Crystal	Space group	System	Functional	Remark	Result	expt.
delta′-NbN	#194	-	PBE	-	a-axis length 2.983 angstrom; lattice constant c 5.571 angstrom	a = 2.968, c = 5.535 Å (δ', anti-NiAs type, nominal formula, NbNx)
ordered Ga0.5Al0.5N	#156	neutral aluminum vacancy (site 1 of 3), 48-atom host supercell, chemical potentials taken from the elemental phases	PBE+D4	doubtful: it includes the strain energy of another functional's geometry	formation energy E_f 9.16 eV	-
MgSnBi2	#160	neutral antisite magnesium on the tin sublattice, 28-atom host supercell, chemical potentials taken from the elemental phases	PBE	-	formation energy E_f 0.26 eV	-
HfTi2VO8	#10	neutral lithium interstitial defect, 24-atom host supercell, chemical potentials taken from the elemental phases	PBEsol	-	formation energy E_f -2.06 eV	-
BiSbSeTe2	#160	two-dimensional crystal, thickness of 2 layers	r2SCAN+D3(BJ)	doubtful	electron affinity (EA) 4.05 eV	-
Al2SiO5	#63	-	LDA	-	ΔHf -3.28 eV/atom	Al2SiO5 (sillimanite, Pnma): formation enthalpy = -2587.8 kJ/mol (298 K)
TaSiC2 (11-20)	#156	6.4-Å-thick slab	PBEsol	-	nearest-neighbor distance averaged over all atoms 1.897 angstrom; film thickness measured between the outermost atomic centers 5.205 angstrom; shortest interatomic distance d_min 1.791 angstrom	-
rutile VO2 (100)	-	4.5-Å-thick slab	LDA	-	electronic DOS in a window of about ±0.2 eV centered on the Fermi energy 0.406 states/eV per atom; spin polarization ratio near the Fermi energy 85.20 %; maximum atom-resolved spin moment 0.982 μ_B	-